Computed values

| Compound | Space group | Case | Functional | Remark | Result |
|---|---|---|---|---|---|
| Ga7As6Sb | R3m | - | PET-OMAD-S (machine-learned potential) | - | lowest optical-branch frequency at the BZ center (negative for an imaginary mode) 30.69 cm-1 |
| CdZnTe2 | R3m | - | HSE06@PBE | - | calculated bandgap energy 1.33 eV |
| GaY2N3 | P3m1 | - | r2SCAN | - | mean atomic volume 15.9 A^3/atom |
| ScBiO2Te | I4mm | -3% biaxial strain in the (110) plane, other dimensions held | PET-OMAD-S (machine-learned potential) | without LO-TO splitting | highest Γ-point phonon frequency 514 cm-1 |
| TaVCN | P4/mmm | - | LDA | - | mean atomic volume 9.6 A^3/atom |
| Y2CuS4 | I4/mmm | - | PBEsol | - | mean atomic volume 19.4 A^3/atom |
| Sr2ZrTiO6 | Pmm2 | - | PBEsol | doubtful | CBM effective mass 0.96 m0 |
| BaPbHfZrO6 | Pmmm | +1.5% biaxial strain in the (001) plane | PBEsol | - | energy difference ΔE with respect to the unstrained lattice 5.891 meV atom⁻¹; half-trace of the in-plane stress tensor (compression negative) 4.469 GPa |